{"formula": "orthorhombic barium hydride", "case": "point defect Sr_Ba, 1 in 8", "xc": "r2SCAN+D3(BJ)", "remark": "doubtful: it includes the strain energy of another functional's geometry", "substitution energy [eV]": 0.00}
{"formula": "mohite (dicopper tin trisulfide)", "case": "(010) surface plane, 5.7 Å film", "xc": "r2SCAN+rVV10", "remark": "doubtful: so small a gap may close between the k-points", "calculated band gap [eV]": 0.10}
{"formula": "Mg2Zn3Te5", "sg": "R3m", "case": "(010) surface, 8.7 Å film", "xc": "HSE06+D3(BJ)-ATM", "electron affinity [eV]": 2.93}
{"formula": "Sc3In2N5", "sg": "C2/m, No. 12", "xc": "DFT-PBE", "hole mass (harmonic mean over directions) [m_e]": 0.498}
{"formula": "MgMn6Sn3Ge3", "sg": "P-6m2, No. 187", "xc": "r2SCAN+rVV10", "remark": "doubtful: it includes the strain energy of another functional's geometry", "energy of formation [eV per atom]": -0.07}
{"formula": "In3GaSe4", "sg": "Cm, No. 8", "case": "two-dimensional crystal, 1 layer", "xc": "HSE06@PBE", "calculated band gap [eV]": 2.29}
{"formula": "CoNiSi2(010)", "sg": "Pmc2_1, No. 26", "case": "11.5 Å film", "xc": "DFT-PBE", "remark": "doubtful: it includes the strain energy of another functional's geometry", "surface energy [J/m²]": 2.96}
{"formula": "SrPd3O4", "sg": "Pm-3n, No. 223", "case": "neutral point defect V_Sr, 32-atom cell, from the pure elements", "xc": "vdW-DF-cx", "remark": "doubtful: it includes the strain energy of another functional's geometry", "defect formation energy [eV]": 7.94}
{"formula": "yttrium chloride", "sg": "C2/m, No. 12", "case": "two-dimensional crystal, 2 layers", "xc": "DFT-PBE", "calculated smallest direct gap [eV]": 4.835}
{"formula": "Ga3AlAs3Sb(11-20)", "sg": "P3m1, No. 156", "case": "4.1 Å film", "xc": "DFT-PBE", "surface energy [J/m²]": 0.40}
{"formula": "In3Al2P5(100)", "sg": "I-4m2, No. 119", "case": "6.1 Å film", "xc": "DFT-PBEsol", "electron affinity [eV]": 4.93}
{"formula": "CoMg2Zn2O5", "sg": "Imm2, No. 44", "xc": "LAK", "net moment [μB per atom]": 0.30}